formula & space group & system & theory & remark & near-Fermi-level density of states (DOS, window half-width ≈ 0.2 eV) [states/eV per atom] & spin polarisation near the Fermi level [%] & largest local magnetic moment (spin contribution) [Bohr magnetons] & strain energy per atom [meV/atom] & longitudinal stress in uniaxial tension (+) or compression (−) [GPa] \\
\hline
tetragonal barium iron tantalate (Ba$_2$FeTaO$_6$) & P4/mmm & -4.5% strain applied along the [110] axis & PBEsol & not the ground state & 0.219 & -51.51 & 3.180 & 21.96 & -12.01 \\